| formula | symmetry | system | method | remark | result | expt. |
|---|---|---|---|---|---|---|
| orthorhombic Ti3Nb2Zn intermetallic | Cmmm | - | SG4 | doubtful: it includes the strain energy of another functional's geometry | ΔHf -0.03 eV/atom | - |
| Ba3MgCd2O6 | C2 | - | hybrid DFT (HSE06) | - | average bond length from Mg to its 4 closest atoms 1.970 Å; average bond length from Cd to its 4 closest atoms 2.181 Å | - |
| tetragonal InAsO4 | I41/amd | - | vdW-DF-cx | - | ΔHf -1.40 eV/atom | InAsO4 (phase not stated): formation enthalpy = -233.8 kcal/mol (298 K) |
| monoclinic InAlGa2TeSe3 | Cm | -0.8% (100) biaxial strain | DFT (r2SCAN) | - | calculated minimum vertical band gap 1.266 eV | - |